Q: What does r²SCAN+rVV10 give for the ZrS3(001)/RbSmSe2(10-14) interface?
A: The work of separation is 0.28 J m⁻², the shortest interatomic distance across the interface is 3.37 Å and the interface dipole potential is 0.09 eV.

Q: What does r²SCAN+rVV10 with HSE06 band edges give for Ag2ZnSnS4(001) deposited on Ca3Ti2O7(100)?
A: The valence band offset of Ag2ZnSnS4 with respect to Ca3Ti2O7 is 1.15 eV and the conduction band offset of Ag2ZnSnS4 with respect to Ca3Ti2O7 is -1.56 eV.

Task: estimate the r²SCAN+rVV10 result for P63/m Si3N4(10-10) on Cmcm SnSe(010).
Answer: work of separation 1.25 J m⁻², shortest interatomic distance across the interface 2.23 Å and interface dipole potential 2.43 eV

Task: estimate the r²SCAN result for a Mg2Au contact to 4H-SiC(0001).
Answer: interface energy per unit area 1.65 J m⁻²

Q: What does r²SCAN+rVV10 give for the Y3TaO7(010)/ZnGeN2(010) interface?
A: The work of separation is 1.43 J m⁻², the shortest interatomic distance across the interface is 1.78 Å and the interface dipole potential is -0.57 eV.

Q: What does r²SCAN give for a crystalline WN/a-Al2O3 stack (remark: a learned potential made the glass; this method failed its lab check)?
A: The Φm,eff is 4.603 eV.

Q: What does r²SCAN+rVV10 with HSE06 band edges give for AgInS2(110) deposited on InGaP2(100) [zincblende (110)] (remark: not checked against measurements)?
A: The valence band offset of AgInS2 with respect to InGaP2 is -0.52 eV and the conduction band offset of AgInS2 with respect to InGaP2 is -0.84 eV.

Task: estimate the r²SCAN+rVV10 result for the InSe(0001) [P-6m2]/AgCuS(100) interface.
Answer: work of separation 0.27 J m⁻², shortest interatomic distance across the interface 3.23 Å and interface dipole potential -0.19 eV